At the r2SCAN meta-GGA level, the Co-Ni compound CoNi₅ in P-6m2 shows a C13 of 122.5 GPa, a C33 of 388.6 GPa, a C44 of 71.42 GPa, a largest local magnetic moment (spin contribution) of 1.984 μB, a Hill-averaged Poisson ratio of 0.307 and a polycrystalline longitudinal sound velocity of 6.139 km s⁻¹.